ordered SbSeI0.5Cl0.5 (No. 12)
functional: rVV10
bulk modulus: 27 GPa

RhAg4 (I4/m)
functional: MACE-MPA-0 (machine-learned potential)
bulk modulus: 102 GPa